First-principles data

the reaction SiCl3F* → SiCl3* + F* on Si/Ti-terminated Ti5Si3(0001) / rev-vdW-DF2 (remark: not checked against measurements; the program warned about an electronic state) / reaction energy with each species adsorbed separately -1.72 eV
(001)-(2×1) surface of Ge, clean away from the reaction site, reaction Cl* + H* → HCl(g) (recombinative desorption) at facing atoms of two dimer rows (Ge-Cl and Ge-H), lateral cell area of 2.56 nm² / r²SCAN+rVV10 (remark: not checked against measurements) / reaction energy ΔE_r to the isolated products 1.64 eV / reaction energy ΔE before by-product desorption, products adsorbed 1.28 eV / ΔE_des of the gaseous product 0.36 eV
Ni(C2H5)Cl(a) → Ni(C2H4)Cl(a) + H(a) on the Al-terminated (100) face of NiAl / optB88-vdW//rev-vdW-DF2 (remark: this method puts whole depositions too far uphill) / reaction energy with each species adsorbed separately -0.37 eV
amorphous phase of ZrO2, reaction Zr-O + HBr → Zr-Br + H-O of one molecule with one Zr-O bond, lowest identified by screening such bonds / r²SCAN+rVV10 (remark: this method missed its lab check on reaction energies; a learned potential made the glass; the search is unsure in glasses with a metal; the attacked bond doesn't fully break) / Δ_rE relative to the infinitely separated molecule and glass, negative if exoergic -0.49 eV